According to PBEsol on rescaled r2SCAN geometries, a freestanding nanowire (growth direction [110], diameter 0.8 nm) of wolfram in Im-3m (periodic cell of 14 atoms, current parallel to the wire, at 300 K) (remark: not checked against measurements; functionals differ widely on its moments; the k-mesh may miscount a channel) has a ballistic conductance of 6.31 G₀, a ballistic conductance per cross-sectional area of 0.991 ×10¹⁵ S/m², a ratio to the bulk's ballistic conductance per area of 1.09 and a ratio to the bulk's conductivity (at the same constant relaxation time) of 0.326.
At the B3LYP-D4/C-PCM level, the first transition state in the aqueous cleavage of the Si-H bond of Si(NH2)3-H (a cluster model of hydrogen-rich nitride or polysilazane) by OH⁻ (3 further explicit waters, etchant at 1 mol/L, associative path; at this point: Si-O forms and H transfer) shows a Si-H distance (bond to the leaving group) of 1.480 Å, a magnitude of the imaginary frequency of 538 cm-1, a Si-O distance (forming bond) of 2.281 Å and an angle between the forming bond and the bond to the leaving group of 78 degrees.
At the transition-state theory on rev-vdW-DF2//r2SCAN+rVV10 level, the etch step (*Si)2(*SiF)SiF → (*Si)2SiF2 + *Si (F moving from its neighbour; once the site has reacted with 1 F2) on bare Si(100) slab with p(2×2) buckled dimer rows (periodic surface cell, 1.18 nm² in area) (remark: r2SCAN+rVV10 missed its lab check on barriers) shows a log10 of the rate constant of crossing the barrier in s⁻¹ (25 °C) of -16.4, a log10 of the rate constant of crossing the barrier in s⁻¹ (250 °C) of -3.7 and a log10 of the rate constant of crossing the barrier in s⁻¹ (600 °C) of 3.0.
At the r²SCAN level, polar orthorhombic (Pca21) ZrO<sub>2</sub> with Er on 18.8% of the cation sites and compensating vacancies on 4.69% of the O sites (cell and ions relaxed to zero stress, single Zr<sub>26</sub>Er<sub>6</sub>O<sub>61</sub> SQS cell) (remark: not checked against measurements; the polar phase is strongly distorted; a more distorted form of the stress-free polar phase is lower) shows a lattice constant a of 5.255 Å, a lattice constant b of 5.134 Å and a lattice constant c of 5.171 Å.
At the ωB97M-V//PBE0-D3(BJ) level, gaseous [MnCl2]2 (remark: spin-contaminated; a ground state's spin is unsure) shows an energy of the undecet relative to the singlet of 5.6 kJ/mol.
At the r2SCAN ΔSCF level, an O atom (neighbours In at 2.03 Å (which has 5 O), In at 2.10 Å (6 O), In at 2.12 Å (6 O)) in amorphous In-Ga-Zn oxide (In:Ga:Zn = 2:1:1) (defect-free, quenched sample 6) (remark: not checked against measurements; a learned potential made the glass) shows a core-level O 1s binding-energy shift (relative to its element's mean in the defect-free film) of -0.58 eV.
At the harmonic transition-state theory on optB88-vdW//rev-vdW-DF2 level, the elementary step H<sub>2</sub>* → 2H* on Mo(110) with a Cl precoverage of 5.3 × 10¹⁴ atoms/cm² (slab area 1.12 × 10⁻¹⁴ cm² per cell) (remark: the same calculation in rev-vdW-DF2 missed its lab check on clean surfaces' barriers) shows a log10 of the forward rate constant in s⁻¹ (200 °C) of 12.5, a log10 of the forward rate constant in s⁻¹ (300 °C) of 12.5, a log10 of the forward rate constant in s⁻¹ (400 °C) of 12.5, a log10 of the backward rate constant in s⁻¹ (300 °C, per site at unit coverages) of 4.8 and a log10 of the reaction probability per collision from the gas (300 °C, if the layer doesn't block it) of -1.5.
According to RPBE//rev-vdW-DF2, Al(CH<sub>3</sub>)<sub>2</sub> on Al-terminated RuAl(100) with 22.3 Ru atoms per nm² preadsorbed (slab area 1.07 × 10⁻¹⁴ cm² per cell) (remark: the same calculation in rev-vdW-DF2 missed its lab check on clean surfaces; the program warned about an electronic state; an adsorbed state may be short-lived; the layer is metastable) has a formation energy (against Al(s), CH4(g) and H2(g)) of -0.62 eV and a change in adsorption energy from the clean surface (positive if weaker) of -2.08 eV.
At the r²SCAN level, a Zn atom (neighbours O at 1.96, 1.99, 2.01 and 2.38 Å; H at 1.66 Å; nearest metal Ga at 2.94 Å; 1.66 Å from the defect) at an O vacancy holding one H (charge -1; as H on metal; the missing O was bonded to 2 In and 2 Zn; nearest metals Zn at 2.0 Å, In at 2.3 Å, In at 2.4 Å, Ga at 2.5 Å and Zn at 2.6 Å) in amorphous InGaZnO_x (In/Ga/Zn molar ratio 3/1/1) (remark: not checked against measurements; a learned potential made the glass; it may ionize in a larger cell; metals trap two of the electrons, and in HSE06 such forms are almost never as stable as charge +1; without the cell's charged background, about 0.2 eV higher per unit of positive charge; with the core hole its sign may differ) shows an initial-state Zn 1s binding-energy shift (relative to its element's mean in the defect-free film) of 0.23 eV and an initial-state Zn 1s binding-energy shift (relative to the same atom without the defect) of 0.63 eV.
According to PBEsol ΔSCF on r2SCAN geometries, a complex of an interstitial H atom and Ga-site Zn in β-gallia in C2/m (charge 0, on the Ga site with 4 O at 1.84 to 1.87 Å, atom: Zn with 4 O at 1.87 to 2.05 Å, part of the defect) (remark: such values missed their lab check, which had only other elements) has a core-level Zn 2p binding-energy shift (relative to Zn on Ga's site at charge -1) of 0.83 eV.
At the PBE0-D3(BJ) on r2SCAN+rVV10 geometries level, the reaction Ta-O + NH3 → Ta-NH2 + H-O of one molecule with one Ta-O bond in amorphous Ta2O5 (at one 1.92 Å bond picked for a low product, with the attacked Ta bonded to 5 O, and the leaving O to 2 Ta at an angle of 153° to the bond) (remark: barely checked against measurements; a learned potential made the glass; probably about 0.2 eV too low, to judge by coupled cluster on molecules; the search is unsure in glasses with a metal; the attacked bond doesn't fully break) shows a transition-state energy (relative to the free gas and the empty glass) of 0.91 eV and an activation barrier (from the molecule's lowest state beside the bond) of 1.71 eV.
According to PBEsol on HSE06 geometries, a complex of an Al monovacancy and O-site Cl in α-aluminium oxide in R-3c (spin-1/2 center with charge +1 and roughly C1 symmetry) (remark: the ground state is unsure) has a net spin on all the Al atoms of 0.01 electrons, a net spin on all the Cl atoms of 0.19 electrons and a net spin on all the O atoms of 0.80 electrons.
According to r²SCAN, Cu on the Ni site at the (101) twin boundary in MnP-type NiSi (solute on the roomiest Ni site, 1.01 nm² of boundary per solute atom) (remark: not checked against measurements) has a segregation energy from a substitutional site in bulk NiSi (negative if bound) of -0.51 eV.
According to r2SCAN+rVV10, the copper (100) surface with a quarter of its top-layer atoms replaced by gallium (remark: the added element's arrangement is assumed) has a work function of 4.66 eV.
At the transition-state theory on PBEsol with r2SCAN+rVV10's prefactor level, Ru adatom on Pd(2 ML)/Ru(0001), pseudomorphic (remark: not checked against measurements; the added element's arrangement is assumed) shows a rate per path of hopping in the easiest direction (25 °C) of 5.1e+10 s⁻¹ and a rate per path of hopping in the easiest direction (100 °C) of 1.1e+11 s⁻¹.
According to PBE0-D3(BJ)//ωB97X-D3(BJ), the gas-phase dissociation V(NEtMe)3 → V(NEtMe)2 + NEtMe (remark: not checked against measurements) has a bond dissociation energy at 0 K of 3.00 eV.